Simulation summary

pristine Mo(110) compared to a-SiO₂ with a surface OH density of 4.1 per nm², initial uptake of bis(cyclopentadienyl)dihydridomolybdenum after the inhibitor acetylacetone (enol) (100 Pa; a layer with a one-molecule gap in each cell wherever it stays), precursor pressure at the surface 10 Pa by transition-state theory on optB88-vdW//r2SCAN+rVV10 (no better than guessing on published processes) (remark: r2SCAN+rVV10 missed its lab check on sticking probabilities; first steps on ideal surfaces, not a film's selectivity; one patch of a glass that a learned potential made; the limits are for a further step that takes 1 s or no time; the slab has a lower form; this approach missed its lab check on selectivity; uptake on Mo(110) may be too high; uptake on SiO2 may be too high) => lower bound on the base-10 logarithm of the uptake rate on Mo(110) relative to SiO₂ at 150 °C -18.5, lower bound on the base-10 logarithm of the uptake rate on Mo(110) relative to SiO₂ at 250 °C -14.8, upper estimate of log10 of the uptake rate on Mo(110) relative to SiO₂ at 150 °C -15.6, upper estimate of log10 of the uptake rate on Mo(110) relative to SiO₂ at 250 °C -12.7